Relaxed structures from a DFT study of a Si dangling bond (backed by three Si) near the interface of Al2O3 on Si(001)

They can include metastable forms and reference structures, such as a clean host or a free molecule. Learned potentials proposed many of the starting structures, and made any amorphous part.

A reaction's end (Al54H7NO93Si104), relaxed in HSE06:
259
Lattice="10.8885 0 0 0 10.8885 0 0.0498 0.3116 31.9149" pbc="T T T"
O 1.421 4.23 0.078
O 4.018 7.096 0.124
Si 8.363 2.58 0.547
Si 0.215 5.288 0.535
Si 5.094 5.928 0.531
Si 5.999 10.425 0.503
Si 10.687 0.461 0.681
Si 2.542 3.185 0.71
Si 3.025 8.25 0.731
Si 7.73 8.769 0.659
Si 6.86 1.339 1.838
Si 1.366 6.957 1.811
Si 6.791 6.98 1.845
Si 9.544 4.169 1.883
Si 9.489 9.711 1.886
Si 1.417 1.555 1.975
Si 4.099 4.342 1.976
Si 4.302 9.681 2.002
Si 5.512 2.845 3.144
Si 2.838 0.162 3.234
Si 8.193 5.6 3.163
Si 0.029 8.324 3.17
Si 8.202 0.147 3.346
Si 10.884 2.867 3.326
Si 2.703 5.663 3.305
Si 5.536 8.278 3.374
Si 6.848 4.224 4.537
Si 1.415 9.681 4.543
Si 4.153 1.549 4.592
Si 1.378 4.258 4.638
Si 9.552 6.969 4.555
Si 9.557 1.511 4.681
Si 4.099 6.967 4.665
Si 6.878 9.653 4.701
Si 0.072 0.138 5.949
Si 5.489 5.572 5.936
Si 5.489 0.173 5.978
Si 2.77 2.888 5.955
Si 8.189 2.905 5.97
Si 0.02 5.63 5.962
Si 2.747 8.35 5.969
Si 8.246 8.297 6.004
Si 1.412 1.512 7.314
Si 6.85 1.534 7.341
Si 4.133 4.241 7.31
Si 9.558 4.26 7.324
Si 6.846 6.934 7.319
Si 1.399 6.983 7.326
Si 4.113 9.698 7.327
Si 9.613 9.682 7.325
Si 2.756 0.157 8.687
Si 8.246 0.164 8.666
Si 0.036 2.877 8.662
Si 5.481 2.901 8.68
Si 2.783 5.612 8.659
Si 8.211 5.604 8.694
Si 0.063 8.344 8.694
Si 5.488 8.322 8.663
Si 4.121 1.528 10.008
Si 1.406 4.25 9.996
Si 6.853 4.245 10.047
Si 4.143 6.958 10.045
Si 9.575 6.996 10.023
Si 6.879 9.683 10.004
Si 9.578 1.524 10.066
Si 1.403 9.696 10.076
Si 5.535 0.197 11.318
Si 2.748 2.876 11.349
Si 0.053 5.629 11.336
Si 8.184 2.876 11.416
Si 5.545 5.63 11.419
Si 2.772 8.312 11.396
Si 8.222 8.336 11.402
Si 0.039 0.163 11.454
Si 4.213 9.704 12.629
Si 4.163 4.196 12.662
Si 9.549 4.314 12.679
Si 1.392 6.944 12.747
Si 6.827 1.503 12.798
Si 1.414 1.556 12.777
Si 6.924 6.982 12.824
Si 9.527 9.694 12.815
Si 2.902 0.155 13.989
Si 10.853 2.978 14.036
Si 2.832 5.539 13.981
Si 5.45 2.886 14.133
Si 10.887 8.284 14.121
Si 5.554 8.44 14.065
Si 8.141 0.155 14.22
Si 8.293 5.596 14.207
Si 4.184 6.985 15.219
Si 1.488 9.7 15.241
Si 9.46 1.68 15.446
Si 1.447 4.235 15.351
Si 4.115 1.497 15.535
Si 6.813 4.237 15.498
Si 9.619 6.965 15.671
Si 6.777 9.698 15.688
Si 0.477 0.63 16.25
Si 2.158 2.309 16.519
Si 2.729 8.192 16.541
Si 5.711 5.953 16.645
Si 0.568 5.872 16.758
Si 7.889 2.746 16.994
Si 8.002 8.138 17.011
Si 5.592 0.429 17.073
O 1.577 7.133 17.064
O 6.873 6.956 17.282
O 6.976 1.367 17.478
H 10.704 2.888 17.494
O 3.635 8.749 17.735
H 4.937 5.399 17.771
H 10.163 3.163 17.941
N 0.194 11.031 17.945
H 0.17 10.021 18.002
O 2.101 2.305 18.177
O 0.569 5.145 18.22
H 10.182 0.471 18.303
O 8.187 3.376 18.433
O 8.587 8.808 18.36
O 5.202 0.394 18.704
Al 1.572 0.7 19.275
Al 1.101 3.551 19.265
Al 7.052 0.903 19.386
Al 3.463 8.548 19.46
O 1.882 9.803 19.47
O 8.823 0.639 19.603
O 2.522 4.578 19.66
O 5.361 7.668 19.662
O 5.474 4.7 19.846
Al 1.179 5.989 19.782
O 0.446 1.993 19.887
O 7.899 5.646 19.853
Al 6.234 6.226 20.039
Al 8.675 9.616 19.953
Al 7.533 3.813 20.14
O 2.257 7.388 20.065
O 10.703 7.17 20.151
O 6.555 2.278 20.311
O 6.944 10.183 20.273
Al 4.469 0.312 20.406
O 2.901 1.094 20.451
O 0.25 4.625 20.538
Al 0.894 8.666 20.469
Al 3.954 4.416 20.6
Al 9.836 1.618 20.706
Al 9.11 6.624 20.709
O 4.281 9.516 20.708
O 10.27 9.678 20.752
Al 5.948 8.809 20.92
O 9.025 3.14 21.137
O 8.145 8.138 21.07
O 4.149 3.015 21.646
O 6.16 6.576 21.814
O 5.259 0.735 21.941
Al 2.789 1.913 22.017
O 3.45 5.479 22.027
Al 5.861 2.485 22.1
O 6.915 4.04 22.064
Al 10.437 4.465 22.125
O 10.506 0.917 22.165
O 9.078 5.685 22.23
O 1.37 9.148 22.177
O 1.535 3.135 22.397
Al 10.652 10.011 22.56
O 6.241 9.143 22.702
Al 4.694 6.464 22.753
O 7.386 1.669 22.924
Al 8.331 3.131 22.95
Al 8.182 8.437 22.878
Al 6.692 10.933 22.935
Al 2.194 4.659 22.985
O 0.739 5.628 23.011
Al 7.221 5.569 23.098
O 9.985 8.282 23.16
O 2.131 0.895 23.281
O 4.009 7.957 23.259
O 8.369 10.2 23.287
O 10.079 3.216 23.412
Al 2.441 8.716 23.448
Al 0.455 1.887 23.48
Al 10.906 6.985 23.941
O 5.292 2.719 23.988
O 5.492 5.564 24.009
O 7.655 7.146 23.962
O 7.959 4.345 24.302
Al 4.98 9.176 24.275
O 10.825 10.684 24.312
O 2.984 4.147 24.457
O 5.732 10.813 24.5
O 1.478 7.793 24.606
Al 4.756 4.197 24.716
O 3.192 9.755 24.7
Al 9.18 10.428 24.867
Al 2.062 0.397 25.036
Al 5.04 1.396 25.086
O 1.01 2.058 25.263
O 10.278 6.124 25.345
O 3.396 1.53 25.636
Al 8.877 5.054 25.584
Al 7.395 7.667 25.648
O 5.708 8.288 25.646
O 8.57 9.006 25.725
Al 2.329 3.104 25.837
O 8.553 0.565 26.191
Al 1.99 8.412 26.23
O 7.737 6.092 26.443
O 4.516 4.325 26.492
O 1.454 10.192 26.47
O 5.844 1.965 26.571
O 1.858 4.856 26.635
O 9.869 4.208 26.804
O 3.469 7.419 26.766
Al 0.277 5.725 26.919
Al 3.426 5.684 27.069
Al 7.344 1.337 27.167
O 0.787 7.495 27.2
Al 5.197 8.103 27.425
Al 8.228 9.734 27.372
O 2.773 2.841 27.7
Al 4.74 2.848 27.696
O 7.235 8.273 27.682
Al 0.418 10.836 27.765
Al 9.664 2.959 27.982
O 9.936 9.71 27.969
O 7.953 2.627 28.152
Al 7.614 6.575 28.168
O 7.054 10.868 28.224
O 10.621 1.508 28.322
O 5.651 6.519 28.252
O 4.69 9.408 28.394
Al 10.635 8.12 28.499
O 9.419 6.89 28.558
O 0.493 5.219 28.683
O 4.439 1.341 28.804
Al 1.902 4.19 28.756
O 3.331 5.249 28.838
Al 2.712 1.537 28.952
O 5.615 3.76 28.967
O 1.801 10.942 28.954
Al 5.458 10.736 29.133
O 7.959 5.206 29.28
Al 5.009 5.381 29.418
Al 7.302 3.614 29.523
Al 9.804 5.397 29.619
O 9.882 3.494 29.669
O 1.644 2.716 29.839
O 0.564 8.598 29.885
Al 10.865 2.082 30.159
Al 1.399 9.95 30.392
O 5.714 10.898 30.85
O 0.399 0.452 31.038
O 5.518 5.573 31.034
O 7.534 3.159 31.154
O 10.279 5.994 31.172
H 8.203 8.704 31.193
H 3.379 2.859 31.535
O 2.6 9.618 31.53
O 9.786 2.001 31.89
